Computed values

As measured, BaTiO3 (perovskite, P4mm) has a band gap of 3.3 eV (approximate). According to GGA-PBEsol, rhombohedral barium titanate in R3m has a theoretical band gap of 2.24 eV.

As measured, unstrained YGe (Cmcm) has a band gap of 0 eV (metallic, no gap). At the optB88-vdW level, CrB-type YGe in Cmcm (-2.4% uniaxial strain along [100]) shows a theoretical band gap of 0.00 eV.